Simulation summary

crystal & system & functional & remark & electrostatic potential step with 3×10¹³ holes per cm² [mV] & electrostatic potential step with 1×10¹³ holes per cm² [mV] & electrostatic potential step with 0.3×10¹³ holes per cm² [mV] & electrostatic potential step with no carriers [mV] & electrostatic potential step with 0.3×10¹³ electrons per cm² [mV] & electrostatic potential step with 1×10¹³ electrons per cm² [mV] \\
\hline
3-monolayer-thick WSe$_2$ film stacked AbA/BcB/AbA & notation starts at the bottom, capitals mark anions, charge added by symmetric dual gating, carriers thermalized at 300 K, structure kept fixed, step is the potential change from the lower vacuum to the upper, each extrapolated to the plane centered between the outermost atoms & rev-vdW-DF2 & the same calculation in r2SCAN+rVV10 missed its lab check & 0.0 & 0.0 & 0.0 & 0.0 & 0.0 & 0.0 \\